Computed values

Task: estimate the DFT (PBEsol) result for ordered In2STe1.5Se0.5 (#1) ((010) in-plane biaxial strain of +2%, no out-of-plane cell relaxation).
Answer: lowest q = 0 optical phonon frequency ν_opt (minus sign if imaginary) 31.74 1/cm

Task: estimate the MACE-MPA-0 (machine-learned potential) result for SrNi2Si2N (#139).
Answer: lowest q = 0 optical phonon frequency ν_opt (minus sign if imaginary) 108.1 1/cm

Task: estimate the HSE06 hybrid DFT result for MgCd3S4 (P-43m) (-2.4% biaxial strain in the (001) plane).
Answer: lowest q = 0 optical phonon frequency ν_opt (minus sign if imaginary) 56.17 1/cm

Task: estimate the MACE-MPA-0 (machine-learned potential) result for CdZn3Se3Te (Cm) (+3% uniaxial strain along [001]).
Answer: lowest q = 0 optical phonon frequency ν_opt (minus sign if imaginary) 31.28 1/cm

Q: What does DFT (PBEsol) give for Pd2AuZn3 (#123) (at a pressure of 10 GPa)?
A: The lowest q = 0 optical phonon frequency ν_opt (minus sign if imaginary) is 73.71 1/cm.

Task: estimate the r2SCAN meta-GGA result for VW (Fd-3m).
Answer: lowest q = 0 optical phonon frequency ν_opt (minus sign if imaginary) 192.0 1/cm

Q: What does r2SCAN meta-GGA give for calcium stannate (CaSnO3) (#63)?
A: The lowest q = 0 optical phonon frequency ν_opt (minus sign if imaginary) is 90.14 1/cm, the directionally averaged lattice thermal conductivity κ_L at 300 K is 12.86 W/(m·K) and the mean κ_lat of the monoisotopic crystal at T = 300 K is 13.11 W/(m·K).
In experiments on CaSnO3 (Pnma), the thermal conductivity is 0.0327 W/(cm K) (ceramic, 318.7 K, sample density 5.08 g/cm3, water absorption 0.57%, longitudinal heat flow).

Q: What does rVV10 give for TiPt2Se4Te2 (P-3m1) (-1% uniaxial strain along [11-20])?
A: The lowest q = 0 optical phonon frequency ν_opt (minus sign if imaginary) is 25.22 1/cm.

Task: estimate the DFT (PBEsol) result for Ti3Mo2Si2C7 (#160).
Answer: lowest q = 0 optical phonon frequency ν_opt (minus sign if imaginary) 36.46 1/cm

Task: estimate the PET-MAD-S 1.6 (machine-learned potential) result for LiAlI4 (I-4) (-0.5% biaxial strain in the (100) plane).
Answer: lowest q = 0 optical phonon frequency ν_opt (minus sign if imaginary) 34.20 1/cm

Q: What does HSE06 hybrid DFT give for BAl4As4Sb (#119) (shear strain of +3% between the [100] and [001] directions)?
A: The lowest q = 0 optical phonon frequency ν_opt (minus sign if imaginary) is 60.76 1/cm.

Q: What does DFT (PBEsol) give for Y3Zn2Ga (#164)?
A: The lowest q = 0 optical phonon frequency ν_opt (minus sign if imaginary) is 86.45 1/cm, the phonon-limited basal-plane resistivity at 300 K is 48.45 μΩ·cm, the phonon contribution to the c-axis resistivity at 300 K is 52.76 μΩ·cm, the electron-phonon coupling constant λ is 0.431 and the electronic mean free path ℓ at 300 K is 3.546 nm.